Computed values

Formula & Case & Method & Remark & ⁷⁵As isotropic hyperfine coupling constant a_iso [MHz] & ⁷⁵As anisotropic hyperfine constant b (A∥ = a + 2b) [MHz] \\
\hline
zincblende GaAs & Zn-vacancy pair (Zn_{Ga}–V_{As}), charge +1, spin 1/2, about Cs symmetry, nucleus: As with 4 Ga at 2.45 to 2.47 Å, 2.45 Å from the atom with the most spin & DD-PBE0 on HSE06 geometries & this charge is never the stable one; the isotropic part lacks core polarization & 29.7 & 14.4 \\